Calculations on tetragonal Rb₂In₃ (space group I4/mmm) with HSE yield a calculated bandgap energy of 0.5 eV.

With r2SCANh, we obtain for LiScTiO4 (space group Cm) a calculated bandgap energy of 3.8 eV.

With GGA-PBE, we obtain for orthorhombic HfCoH₃ (space group Cmcm) a calculated bandgap energy of 0.0 eV.

Calculations on monoclinic KNaTi₂O₅ (space group Cm) with r²SCAN yield a calculated bandgap energy of 3.9 eV.

Calculations on quartz-type BPO4 (space group P3121) with DD-r2SCANH yield a calculated bandgap energy of 11.7 eV.

Calculations on TlLuS2 (space group R-3m) with an optimally tuned hybrid with spin-orbit coupling yield a calculated bandgap energy of 1.9 eV.

With r2SCANh, we obtain for BeWN2 (space group P63mc) a calculated bandgap energy of 1.9 eV.

Calculations on orthorhombic Co₂AsO₆ (space group Pnn2) with r2SCAN+U yield a calculated bandgap energy of 1.1 eV.